An O atom (neighbours Ga at 1.97 Å (which has 5 O), Zn at 2.11 Å (5 O), In at 2.16 Å (5 O), In at 2.33 Å (4 O); 3.54 Å from the defect) at an O vacancy (charge 0; the missing O was bonded to 2 In, 1 Ga and 1 Zn; nearest metals In at 1.9 Å, Zn at 2.0 Å, Ga at 2.0 Å, In at 2.1 Å and Zn at 3.3 Å) in a-InGaZnO4 was studied in HSE06 on r2SCAN geometries (remark: such values missed their lab check; a learned potential made the glass), where its ¹⁷O NMR quadrupolar coupling parameter C_Q equals 2.99 MHz and its electric field gradient asymmetry parameter equals 0.59.
Within r2SCAN+rVV10, the reaction O-H* + MoCl5 → O-MoCl4* + HCl on α-cristobalite SiO2(101) with 4.9 single silanols per nm² (1.63 nm² cell) is found to have a Mo-O distance of the bond formed in the reaction, in the product geometry of 1.79 angstrom.